Task: estimate the r²SCAN+rVV10 result for wurtzite AlN with Sc on 33.3% of the cation sites (stress-free, one quasi-random Al32Sc16N48 cell).
Answer: cell volume normalised by the number of cation sites 23.01 Å³, c/a 1.532 and ⟨u⟩ 0.3949

Task: estimate the HSE06 ΔSCF on r²SCAN+rVV10 geometries result for an N atom (in N2, which has no bond to the surface; bonded to N; one of 2 alike) of reacted N2O (split into N2 (with no bond to the surface) and O (on Si)) on bare Si(100) p(2×2) surface with tilted dimers (areal coverage of 0.85 per square nanometer) (remark: not checked against measurements; other products may be lower; less sure, as electrons probably drifted into a level that the hole pulls down; a charge-transfer final state, so the main line may lie higher).
Answer: N 1s CLS vs. N-bonded N in gas-phase N2O -2.28 eV

Task: estimate the LAK ΔSCF on r²SCAN geometries result for an In atom (with a share of the trapped electrons; neighbours O at 2.19, 2.28, 2.34 and 2.63 Å; nearest metal In at 3.36 Å; 1.83 Å from the defect) at an O vacancy (charge 0; the missing O was bonded to 2 In and 2 Zn; nearest metals In at 1.8 Å, In at 2.2 Å, Zn at 2.4 Å, Zn at 3.0 Å and Zn at 3.4 Å) in amorphous In-Ga-Zn-O (In:Ga:Zn = 1:1:4) (remark: not checked against measurements; a learned potential made the glass; it may ionize in a larger cell).
Answer: In 3d binding energy relative to the average for indium in the defect-free film -0.35 eV

Q: What does DFT-r2SCAN give for an O atom (bonded to 2 In and 1 Ga; 2.60 Å from the defect) at interstitial H (charge -1; as H on metal; nearest metals In at 1.7 Å, Ga at 1.9 Å, Ga at 2.9 Å, In at 3.4 Å and In at 3.5 Å) in amorphous InGaZnO4 (remark: such values missed their lab check; a learned potential made the glass; usually not the lowest form at this charge)?
A: The ¹⁷O NMR quadrupolar coupling parameter C_Q is 3.75 MHz and the EFG asymmetry parameter η is 0.30.

Task: estimate the dielectric-dependent range-separated hybrid r²SCAN result for free-standing monolayer MoS2 (2H) under 4% biaxial tension (remark: such values missed their lab check).
Answer: vacuum-referenced valence band maximum -6.36 eV

Q: What does one-shot HSE06 on r²SCAN+rVV10 orbitals and geometries give for a free-standing Hf0.5Zr0.5O2 slab (parent phase: tetragonal P42/nmc, orientation: (112), cation layers: 8) (orientation given for a 3.6 Å × 3.6 Å × 5.2 Å cell, alternating hafnium and zirconium planes, biaxial strain ε = +3%, bare surfaces) (remark: not checked against measurements; it may have no barrier to the lower form; only metastable; the k-mesh can miss a band edge)?
A: The average ionization potential of the two surfaces is 7.13 eV, the EA (average of both surfaces) is 1.76 eV and the calculated energy band gap (counting any surface states) is 5.4 eV.

Task: estimate the DFT-r2SCAN result for Mo on Cu's site at the extrinsic stacking fault on (111) in Cu in Fm-3m (remark: not checked against measurements).
Answer: segregation energy at the site closest to the fault plane (negative = bound) 0.007 eV and E_seg at the most stable site near the fault, negative for binding -0.005 eV

Task: estimate the PBE0-D3(BJ)//ωB97X-D3(BJ) result for gaseous PtOBr2⁻ (doublet, anion of: dibromooxoplatinum).
Answer: quartet–doublet electronic energy gap (EQ − ED) 0.12 eV

Task: estimate the ωB97X-D3(BJ) result for gaseous SiH2(OH)⁻ (singlet, anion of: dihydrido(hydroxo)silicon).
Answer: Si partial atomic charge (Hirshfeld) -0.32 e, Hirshfeld charge q per single-atom H ligand on the central Si -0.19 e and q_Hirshfeld(OH) -0.30 e

Task: estimate the ωB97M-V//ωB97X-D3(BJ) result for the gas-phase dissociative ionization e⁻ + TaCl4(acac) → TaCl3(acac) + Cl⁺ + 2 e⁻ (acac: acetylacetonato) (remark: not checked against measurements).
Answer: thermodynamic energy threshold E_thr at 0 K 16.85 eV

Q: What does r²SCAN ΔSCF on HSE06 geometries give for an O atom (bonded to 3 Al at 1.78 to 1.84 Å; 2.4 Å from the defect's centre; 5.3 Å into the amorphous Al2O3 from the interface) at an O vacancy (charge 0; 5.1 Å into the amorphous Al2O3 from the interface) in a stack of amorphous Al2O3 film on amorphous InGaZnO4 (remark: atoms' shifts narrowly missed their lab check; one small model of the interface)?
A: The O 1s BE shift vs. the same atom without the defect is -0.01 eV.

Q: What does B2GP-PLYP-D3(BJ)//ωB97X-D3(BJ) give for the gas-phase dissociation SnMe3(OAc) → SnMe2(OAc) + CH3 (remark: not checked against measurements)?
A: The dissociation energy at 0 K is 2.93 eV.